crystal & symmetry & case & method & remark & lowest zone-centre optic mode frequency (negative when imaginary) [1/cm] \\
\hline
TiSi & Cmmm & - & optB86b-vdW & - & 132.2 \\
marcasite-type OsP2 & - & - & r²SCAN & - & 157.3 \\
NbW2Mo2 & Fmmm & - & PET-MAD-S 1.6 (machine-learned potential) & - & 66.41 \\
GaSe & - & 2D sheet, +1.5% biaxial strain in its plane & vdW-DF2 & - & 51.29 \\
CaGa2P2 & P63/mmc & at 2 GPa & PBE & - & 54.26 \\
TaSiC2 & P3m1 & - & PET-OMat-S (machine-learned potential) & - & 40.87 \\
ZnSiN2 & R3m & -0.8% biaxial strain in the (0001) plane & PBE & - & 163.0 \\
RbK2Mn2F7 & I4/mmm & +1.5% biaxial strain in the (001) plane, other dimensions held & PBE & not the ground state & 55.26 \\
calcite-type InBO3 & R-3c & - & LDA & - & 152.5 \\
BeGa2O4 & P21/m & - & PET-OMat-S+D3(BJ) (machine-learned potential) & - & 76.07 \\
Cd2SeSO8 & Amm2 & - & SevenNet-0 (machine-learned potential) & - & 52.44 \\
MgCu2-type LuAl2 & - & - & WC & - & 111.9 \\